* monoclinic NpGa2PbCl8 in P2/m: DFT-HSE06 calculated band gap E_g 2.02 eV
* monoclinic FeTeSe in P2/m: DFT-HSE06 calculated band gap E_g 0.00 eV
* trigonal NpHgBaBr6 in P312: r2SCAN+rVV10 calculated band gap E_g 0.57 eV
* cubic InPdMgSc in F-43m: DFT-HSE06 calculated band gap E_g 0.00 eV
* Sr2Ca6Mn7TiO24 in P1: DFT-HSE06 calculated band gap E_g 1.83 eV
* monoclinic PbSr2I6 in C2/m: DFT-HSE06 calculated band gap E_g 3.62 eV
* NaCaTaS4 in P21/m: DFT-HSE06 calculated band gap E_g 3.13 eV
* tetragonal OsNaO4 in I41/a: DFT-HSE06 calculated band gap E_g 1.65 eV